DFT results

- tetragonal Au4MgCa2Si3 [P-4m2]: DFT (r2SCAN) states at Fermi level with spin-orbit coupling 0.39 per eV per atom
- hexagonal SnZnCe [P6_3/mmc]: DFT (r2SCAN) states at Fermi level with spin-orbit coupling 0.14 per eV per atom
- hexagonal Zn3NiTa2 [P6_3/mmc]: DFT (r2SCAN) states at Fermi level with spin-orbit coupling 0.63 per eV per atom, cohesive energy with spin-orbit coupling 4.16 eV/atom
- tetragonal CuPt9Fe2 [P4/mmm]: DFT (r2SCAN) states at Fermi level with spin-orbit coupling 0.75 per eV per atom, cohesive energy with spin-orbit coupling 5.18 eV/atom
- Co7Pt [Fm-3m]: DFT (r2SCAN) states at Fermi level with spin-orbit coupling 0.81 per eV per atom, cohesive energy with spin-orbit coupling 4.70 eV/atom
- monoclinic Ga3CuHf2 [Cm]: DFT (r2SCAN) states at Fermi level with spin-orbit coupling 0.34 per eV per atom
- Ti2NbAu [P4/mmm]: DFT (r2SCAN) states at Fermi level with spin-orbit coupling 1.07 per eV per atom
- rhombohedral Sn4CuIr2 [R-3m]: DFT (r2SCAN) states at Fermi level with spin-orbit coupling 0.38 per eV per atom
- monoclinic ZrPdBaTe3 [P2_1/m]: r2SCAN+rVV10 states at Fermi level with spin-orbit coupling 0.12 per eV per atom
- hexagonal In3PtSc8 [P6_3mc]: DFT (r2SCAN) states at Fermi level with spin-orbit coupling 0.43 per eV per atom
- orthorhombic Al4Au4Y3 [Immm]: DFT (r2SCAN) states at Fermi level with spin-orbit coupling 0.51 per eV per atom
- monoclinic Sr4GeBi [C2/c]: DFT (r2SCAN) states at Fermi level with spin-orbit coupling 0.19 per eV per atom